Crystal & Space group & System & Method & Remark & Result \\
\hline
monoclinic C28H14O6 & P21/c & under an applied pressure of 8 GPa & HSE06+D3(BJ) & - & electron effective mass 1.50 m_0 \\
tetragonal NbPb2TaY2 & P-4m2 & - & PET-MAD-S 1.6 (machine-learned potential) & - & E_f -0.3 eV per atom \\
tetragonal Al5Co2Ni2Pt & P4mm & P4mm-ordered, unlike-pair fraction 27% & MACE-MPA-0 (machine-learned potential) & - & V/N 12 Å3/atom \\
hexagonal B4LaNb & P6/mmm & - & PET-OMat-S (machine-learned potential) & - & elastic constant C44 228.0 GPa; Poisson's ratio (Voigt–Reuss–Hill average) 0.114; longitudinal sound velocity v_l (polycrystalline) 8.649 km s⁻¹; S-wave velocity of the polycrystalline material 5.710 km s⁻¹; θ_D from elastic constants 830.0 K \\
hexagonal Ge2NiY6 & P-62m & under biaxial strain of -1% in the (10-10) plane & PBEsol & - & V/N 24 Å3/atom \\
orthorhombic Mg4SSe2Te & C222 & [001] axis strained uniaxially by -1.6% & PBEsol & - & V/N 27 Å3/atom \\
ScPt6Bi & P4/mmm & - & SevenNet-l3i5 (machine-learned potential) & - & incompressibility 182 GPa \\
rhombohedral Ge12SiSn3 & R3m & - & vdW-DF2 & doubtful: it includes the strain energy of another functional's geometry & E_f 0.1 eV per atom \\